At the LDA level, sodium perrhenate (NaReO4) (space group I41/amd) shows a me* of 3.00 m_e.

At the r²SCAN+D3(BJ) level, HfGeSeTe3 (space group Cmc21) shows a me* of 0.43 m_e.

According to HSE06, CdGa4Sb4Se (space group Cm) has a me* of 0.04 m_e.

At the LDA level, C4Br4S3 (space group P-1) (at 3 GPa) shows a me* of 1.28 m_e.

According to LDA, a sheet of Sn4Se3Te (on the lattice of Ge4Se3Te) (remark: doubtful: the gap is so narrow that the bands may be inverted) has a me* of 0.40 m_e.

According to r²SCAN+D3(BJ), Al4Ge4Te3S (space group Pm) has a me* of 0.25 m_e.

According to r²SCAN, MgCd2Hg2S5 (space group R3m) (at 4 GPa) has a me* of 0.12 m_e.

At the PBEsol level, Cd2Zn2SeTe3 (space group Amm2) shows a me* of 0.06 m_e.